Calculated properties

r2SCAN+U gives Fe3O5 (space group P2_1/c, no. 14) a density of 4.11 g/cm³ and an energy above competing phases of 133 meV/atom. r²SCAN predicts that In3O5 (space group P-1) has a density of 6.42 g/cm³, an energy above competing phases of 116 meV/atom and a cohesive energy of 4.30 eV/atom. r2SCAN+U gives Mo3O5 (space group Pmmm) a density of 6.37 g/cm³, an energy above competing phases of 322 meV/atom and a states at Fermi level of 0.17 per eV per atom. r2SCAN+rVV10 gives Pd3Nd2Sb4 (space group P6_3/mcm, no. 193) a density of 8.39 g/cm³, an energy above competing phases of 150 meV/atom and a states at Fermi level of 0.23 per eV per atom. r²SCAN gives Lu4Y8Fe4GaPb (space group Immm) a density of 7.00 g/cm³, a cohesive energy of 4.32 eV/atom and a states at Fermi level of 0.631 per eV per atom. r2SCAN+U predicts that AlCoMgCu4Cs4F24 (space group P2/m, no. 10) has a density of 4.21 g/cm³ and an energy above competing phases of 33 meV/atom. r2SCANh predicts that PrY3H6 (space group R-3m) has a density of 4.79 g/cm³ and an energy above competing phases of 26 meV/atom. r2SCAN+rVV10 gives TiCuTeO5 (space group P-1, no. 2) a density of 5.52 g/cm³, an energy above competing phases of 81 meV/atom and a cohesive energy of 5.04 eV/atom.